tetragonal Rb2SrCaAs2 (space group P-4m2) by GGA-PBEsol -> elastic constant C33 34.84 GPa, elastic constant C44 5.11 GPa, Poisson's ratio (Hill average) 0.305, longitudinal speed of sound in a polycrystal 3.118 km/s, transverse speed of sound in a polycrystal 1.652 km/s, elastic Debye temperature 166.0 K